## PbCd4Se5 (R3m)
TPSS results
remark: doubtful
reciprocal of the direction-averaged inverse hole effective mass: 0.862 m_e